Crystal & System & Theory & Remark & Result \\
\hline
amorphous SiO2 with an areal OH density of 4.1 groups/nm² & reaction O-SiMe2(NMe2)* + H2O → O-SiMe2(OH)* + HNMe2 (co-reactant's ligand exchange; following O-H* + SiMe2(NMe2)2 → O-SiMe2(NMe2)* + HNMe2; the grafted Si is bonded to one O of the surface), 1.45 nm² simulation cell & RPBE//r²SCAN+rVV10 & not checked against measurements; one patch of a glass that a learned potential made & adsorption energy of the reactant before it reacts (negative values mean binding) -0.34 eV; energy of the separated products relative to the separated reactants -0.70 eV; E(adsorbed products) − E(separated reactants), before desorption -0.26 eV; product desorption energy -0.44 eV \\
otherwise H-passivated Si(110) surface & reaction Al(CH3)3(g) → Al(CH3)2* + CH3* (dissociative adsorption) at two bonded surface atoms (bare Si and bare Si), 1.25 nm² simulation cell & HSE06-D3(BJ)//r²SCAN+rVV10 with a CCSD(T) cluster correction & not checked against measurements & adsorption energy of the reactant before it reacts (negative values mean binding) -0.79 eV; reaction energy relative to the separated reactants -2.72 eV \\